{"formula": "Ru(acac)2(CO)2 adsorbed on Ru(0001) precovered with 7.5 H per nm²", "case": "1.59 nm² cell, acac: acetylacetonate", "xc": "rev-vdW-DF2", "shortest Ru(adsorbate)–Ru(surface) bond length [Å]": 2.97, "d(C_ads–Ru_surf), shortest [Å]": 1.93, "d(O_ads–Ru_surf), shortest [Å]": 2.06, "longest intra-adsorbate C-C bond length [Å]": 1.52, "longest Ru-O bond length in the adsorbate [Å]": 2.15, "longest C-O bond length in the adsorbate [Å]": 1.41}